DFT results

According to r²SCAN, La₄Mg₅Co₂ [P2/m] has an optical reflectivity R at 450 nm of 55 %, an optical reflectivity R at 550 nm of 58 %, an optical reflectivity R at 633 nm of 62 % and an optical reflectivity R at 650 nm of 63 %.